| formula | symmetry | system | theory | remark | net spin moment of the cell [μB] | largest spin moment on one atom [μB] |
|---|---|---|---|---|---|---|
| GeSiN2O | Cm | Ga substituting for Si, 1 in 6 | DFT (PBE) | - | 0.995 | 0.081 |
| Be2KBO3F2 | R32, no. 155 | P_O center, 1/12 substitution | r2SCAN+D3(BJ) | - | 1 | 0.214 |
| MgZnO2 | Pmmn | Na substituting for Mg (site 2 of 2), 12.5% Na | DFT-LDA | doubtful: the moment doesn't fit the electron count, so bands are partly filled on this k-mesh | 0.875 | 0.080 |
| CsICl2 | R-3m, no. 166 | Se_I center, 1/8 substitution | MS2 | - | 1 | 0.446 |